r²SCAN+SOC predicts that the (110) surface of Ir5Pt in P4/mmm (5.8 Å film) has a WF of 5.5 eV.